rev-vdW-DF2//r²SCAN+rVV10 run on bare (110) face of copper, reaction Ru(tmm)(CO)3 → Ru(tmm)(CO)2* + CO* (Ru(tmm)(CO)3 = tricarbonyl(trimethylenemethane)ruthenium) at a full inhibitor layer of (dimethylamino)trimethylsilane (bound by SiMe3(NMe2) → SiC5H14N* + ½ H2; 1.9 per nm²), 1.08 nm² surface unit cell (remark: not checked against measurements) finished: ΔE_rxn (separated reactants → adsorbed products) = 0.55 eV
transition-state theory on rev-vdW-DF2//r²SCAN+rVV10 run on amorphous HfO₂ with 6.7 OH per nm², carrying the product of O-H* + MoOF₄ → O-MoOF₃* + HF, reaction MoOF3* + H2 → MoHOF2* + HF, surface cell area 1.19 nm², p = 10 Pa (remark: not checked against measurements; an unconfirmed saddle; one patch of a glass that a learned potential made; the precursor's own reaction is doubtful; with estimated vibrations) finished: common logarithm of the net per-site reaction rate in s⁻¹ at 150 °C, competition from other reactions ignored = -11.2, common logarithm of the net per-site reaction rate in s⁻¹ at 250 °C, competition from other reactions ignored = -8.0, common logarithm of the net per-site reaction rate in s⁻¹ at 350 °C, competition from other reactions ignored = -5.9, common logarithm of the net per-site reaction rate in s⁻¹ at 450 °C, competition from other reactions ignored = -4.5
transition-state theory on optB88-vdW//r²SCAN+rVV10 run on bare (0001) face of ruthenium, reaction Ru(tmm)(CO)3 → Ru(tmm)(CO)2* + CO* (Ru(tmm)(CO)3 = tricarbonyl(trimethylenemethane)ruthenium) at a full inhibitor layer of octylphosphonic acid (bound by OctPO3H2 → PC8H18O3* + ½ H2; 5.7 per nm²), less one molecule per cell,, surface cell area 1.57 nm², p = 10 Pa (remark: not checked against measurements; from a constrained structure, not a true saddle; the inhibitors move aside, over an unknown barrier; the reference layer relaxed to a lower form; with estimated vibrations) finished: log k (base 10, k in s⁻¹) for the surface reaction from the adsorbed state at 250 °C = -38.4
transition-state theory on rev-vdW-DF2//r²SCAN+rVV10 run on pristine TiN(100), reaction [C6H5O3P]H* + MoCl5 → [C6H5O3P]MoCl4* + HCl at a full inhibitor layer of phenylphosphonic acid (bound by PhPO3H2 → PC6H6O3* + ½ H2; 4.5 per nm²), less one molecule per cell,, surface cell area 1.78 nm², p = 10 Pa (remark: not checked against measurements; an unconfirmed saddle; each molecule is taken to wait as the bound ion; the adsorbed precursor is ionized, so this holds only at about one per cell; with estimated vibrations) finished: common logarithm of the net per-site reaction rate in s⁻¹ at 250 °C, competition from other reactions ignored = -11.0, common logarithm of the net per-site reaction rate in s⁻¹ at 400 °C, competition from other reactions ignored = -7.6, common logarithm of the net per-site reaction rate in s⁻¹ at 550 °C, competition from other reactions ignored = -6.6